{"formula": "C_i in the asymmetric Σ23 (40.5°) (5 -14 3)/(-5 -13 6) GB, bcc Mo", "case": "rank 25 among 82 sites, lowest MLIP energy first, solute density 0.66 nm⁻²", "xc": "RPBE", "remark": "not checked against measurements", "segregation energy relative to the most stable bulk Mo site (negative = bound) [eV]": -1.49}